DFT results

GGA-PBEsol gives Heusler MnCo2Si (Fm-3m, no. 225) (remark: doubtful: the average over energy may be far from the value at the Fermi level itself, and can even change the other way) a spin polarisation near the Fermi level of 61.60 %. BEEF-vdW gives TaCo5Cu2 (I4/mmm) a spin polarisation near the Fermi level of -57.64 % and a largest spin moment on one atom of 1.424 μB. r2SCAN+rVV10 predicts that the (110) surface of Mn2ZnGa (Fm-3m) (4.1 Å film) (remark: doubtful) has a spin polarisation near the Fermi level of -55.05 %. r²SCAN predicts that Al_Ru[0] (8-fold site) in Ru4FeAl5 (P4/mmm, no. 123) (40-atom supercell) has a spin polarisation near the Fermi level of -14.23 % and a largest spin moment on one atom of 2.928 μB. r2SCAN+rVV10 gives Sc_V[0] in ScVF6 (Fm-3m, no. 225) (32-atom supercell) (remark: doubtful: the run may have ended in a false, metastable or unconverged electronic or spin state) a spin polarisation near the Fermi level of 100 %. r²SCAN gives V_Al[0] (12-fold site) in CoAl3 (Cmcm, no. 63) (24-atom supercell) a spin polarisation near the Fermi level of -7.89 %, a net spin moment of the cell of 2.227 μB and a largest spin moment on one atom of 0.512 μB. r²SCAN predicts that Ar_i[0] in Cs2NaVI6 (P-3m1, no. 164) (30-atom supercell) has a spin polarisation near the Fermi level of 81.84 %, a net spin moment of the cell of 6 μB and a largest spin moment on one atom of 2.033 μB. DFT-LDA predicts that the (110) surface of MnAuAg (I4mm) (11.8 Å film) has a spin polarisation near the Fermi level of -29.24 % and a largest spin moment on one atom of 4.123 μB.